r2SCAN+rVV10 gives zinc beryllium selenide (ZnBe2Se3) in #119 (temperature: 300, grain: 20) a largest eigenvalue of κ_lat (r2SCAN, phonon BTE, T = 300 K) of 27.14 W/m-K, a r2SCAN-BTE orientationally averaged lattice thermal conductivity at 300 K in the isotopically pure limit of 26.02 W/m-K, a four-phonon (4ph) share of scattering among the phonons responsible for heat transport at 300 K from the Peierls–Boltzmann equation in r2SCAN of 7.2 %, a cutoff MFP giving half of the total lattice thermal conductivity at 300 K by the BTE with the r2SCAN meta-GGA of 148.8 nm, a r2SCAN phonon thermal conductivity in the a direction at 300 K from Boltzmann transport theory of 27.14 W/m-K and a lattice thermal conductivity along the b axis at 300 K (BTE, r2SCAN) of 27.14 W/m-K. r2SCAN gives YAl(BO3)2 in #148 (temperature: 300) a largest eigenvalue of κ_lat (r2SCAN, phonon BTE, T = 300 K) of 12.52 W/m-K, a r2SCAN-BTE orientationally averaged lattice thermal conductivity at 300 K in the isotopically pure limit of 11.72 W/m-K, a four-phonon (4ph) share of scattering among the phonons responsible for heat transport at 300 K from the Peierls–Boltzmann equation in r2SCAN of 3.5 %, a cutoff MFP giving half of the total lattice thermal conductivity at 300 K by the BTE with the r2SCAN meta-GGA of 49.8 nm, a r2SCAN phonon thermal conductivity in the a direction at 300 K from Boltzmann transport theory of 12.52 W/m-K and a lattice thermal conductivity along the b axis at 300 K (BTE, r2SCAN) of 12.52 W/m-K. r2SCAN gives rubidium platinum carbide (Rb2PtC2) in #91 (temperature: 300) a largest eigenvalue of κ_lat (r2SCAN, phonon BTE, T = 300 K) of 6.19 W/m-K, a r2SCAN-BTE orientationally averaged lattice thermal conductivity at 300 K in the isotopically pure limit of 4.42 W/m-K, a four-phonon (4ph) share of scattering among the phonons responsible for heat transport at 300 K from the Peierls–Boltzmann equation in r2SCAN of 18.4 %, a cutoff MFP giving half of the total lattice thermal conductivity at 300 K by the BTE with the r2SCAN meta-GGA of 11.0 nm, a r2SCAN phonon thermal conductivity in the a direction at 300 K from Boltzmann transport theory of 6.19 W/m-K and a lattice thermal conductivity along the b axis at 300 K (BTE, r2SCAN) of 6.19 W/m-K. r2SCAN predicts that MgAl2SiAs4 in #26 has a largest eigenvalue of κ_lat (r2SCAN, phonon BTE, T = 300 K) of 24.57 W/m-K. r2SCAN predicts that K2Ba3Ta2W2O15 in #164 (temperature: 300) has a largest eigenvalue of κ_lat (r2SCAN, phonon BTE, T = 300 K) of 3.05 W/m-K, a r2SCAN-BTE orientationally averaged lattice thermal conductivity at 300 K in the isotopically pure limit of 2.37 W/m-K, a four-phonon (4ph) share of scattering among the phonons responsible for heat transport at 300 K from the Peierls–Boltzmann equation in r2SCAN of 10.8 %, a cutoff MFP giving half of the total lattice thermal conductivity at 300 K by the BTE with the r2SCAN meta-GGA of 8.0 nm, a r2SCAN phonon thermal conductivity in the a direction at 300 K from Boltzmann transport theory of 3.05 W/m-K and a lattice thermal conductivity along the b axis at 300 K (BTE, r2SCAN) of 3.05 W/m-K. r2SCAN+rVV10 predicts that Be9Sb2SiTe8 in #115 (temperature: 300) has a largest eigenvalue of κ_lat (r2SCAN, phonon BTE, T = 300 K) of 63.20 W/m-K, a r2SCAN-BTE orientationally averaged lattice thermal conductivity at 300 K in the isotopically pure limit of 87.68 W/m-K, a four-phonon (4ph) share of scattering among the phonons responsible for heat transport at 300 K from the Peierls–Boltzmann equation in r2SCAN of 10.3 %, a cutoff MFP giving half of the total lattice thermal conductivity at 300 K by the BTE with the r2SCAN meta-GGA of 152.6 nm, a r2SCAN phonon thermal conductivity in the a direction at 300 K from Boltzmann transport theory of 63.20 W/m-K and a lattice thermal conductivity along the b axis at 300 K (BTE, r2SCAN) of 63.20 W/m-K. r2SCAN predicts that Cs4ZnSnSb2Te2 in #49 (temperature: 300) has a largest eigenvalue of κ_lat (r2SCAN, phonon BTE, T = 300 K) of 0.89 W/m-K, a r2SCAN-BTE orientationally averaged lattice thermal conductivity at 300 K in the isotopically pure limit of 0.55 W/m-K, a four-phonon (4ph) share of scattering among the phonons responsible for heat transport at 300 K from the Peierls–Boltzmann equation in r2SCAN of 10.9 %, a cutoff MFP giving half of the total lattice thermal conductivity at 300 K by the BTE with the r2SCAN meta-GGA of 15.3 nm, a r2SCAN phonon thermal conductivity in the a direction at 300 K from Boltzmann transport theory of 0.41 W/m-K and a lattice thermal conductivity along the b axis at 300 K (BTE, r2SCAN) of 0.32 W/m-K. r2SCAN gives ScSbTe3 in #70 (temperature: 300) a largest eigenvalue of κ_lat (r2SCAN, phonon BTE, T = 300 K) of 1.52 W/m-K, a r2SCAN-BTE orientationally averaged lattice thermal conductivity at 300 K in the isotopically pure limit of 1.36 W/m-K, a four-phonon (4ph) share of scattering among the phonons responsible for heat transport at 300 K from the Peierls–Boltzmann equation in r2SCAN of 8.2 %, a cutoff MFP giving half of the total lattice thermal conductivity at 300 K by the BTE with the r2SCAN meta-GGA of 34.5 nm, a r2SCAN phonon thermal conductivity in the a direction at 300 K from Boltzmann transport theory of 1.48 W/m-K and a lattice thermal conductivity along the b axis at 300 K (BTE, r2SCAN) of 1.52 W/m-K.